First-principles data

Formula, Space group, Method, Result
HfCuGaAl, Pmmm, r²SCAN, Hf 5d partial density of states at the Fermi level per eV per Hf atom 0.66; Cu 3d partial density of states at the Fermi level per eV per Cu atom 0.12; Ga 4s partial density of states at the Fermi level per eV per Ga atom 0.011; Ga 4p partial density of states at the Fermi level per eV per Ga atom 0.14; Al 3p partial density of states at the Fermi level per eV per Al atom 0.16
Y2Co4GaGe3, P-4m2, r²SCAN, Y 4d partial density of states at the Fermi level per eV per Y atom 0.66; Co 3d partial density of states at the Fermi level per eV per Co atom 0.96; Ga 4s partial density of states at the Fermi level per eV per Ga atom 0.035; Ga 4p partial density of states at the Fermi level per eV per Ga atom 0.45; Ge 4s partial density of states at the Fermi level per eV per Ge atom 0.029; Ge 4p partial density of states at the Fermi level per eV per Ge atom 0.32
K3Pd2O4, Cmcm, r²SCAN, Pd 4d partial density of states at the Fermi level per eV per Pd atom 0.63; O 2p partial density of states at the Fermi level per eV per O atom 0.37
SrCa5Mg3, P6_3/mcm, r²SCAN, Sr 4d partial density of states at the Fermi level per eV per Sr atom 1.07; Ca 3d partial density of states at the Fermi level per eV per Ca atom 0.79